## S-decorated O vacancy near the interface of amorphous Al₂O₃ on amorphous InGa₃Zn₂O₈, distance from interface 1 into the amorphous Al₂O₃: 0.7 Å
hybrid DFT (HSE06) results
remark: one site in one model; a metastable level; includes a wider rearrangement of the stack; this method missed its lab check
transition level above valence band of amorphous InGa3Zn2O8 (+1/0): 1.20 eV

## oxygen vacancy (V_O) close to the interface between amorphous HfO₂ and amorphous InGa₃Zn₂O₈, 0.7 Å from interface 2 in a-InGa₃Zn₂O₈, coordinated by 1 Ga, 1 Hf and 1 Zn
TASK results
remark: one site in one model; a metastable level in HSE06; the glass itself may hold the carrier; the same calculation in HSE06 missed its lab check
transition level above valence band of amorphous InGa3Zn2O8 (+1/0): 2.08 eV